First-principles data

## t-HfO2:In (P42/nmc) with 6.25% In on the cation sublattice and 1.56% charge-compensating V_O on the O sublattice, clamped to the polar phase's (111) plane at -2% biaxial strain, in its own lowest orientation, one quasi-random Hf30In2O63 cell
r2SCAN+rVV10 results
remark: the tetragonal cell is distorted, and is tetragonal only on average
mean Born effective charge of In: 3.55 e
mean Born effective charge of Hf: 5.08 e
mean Born effective charge of O: -2.53 e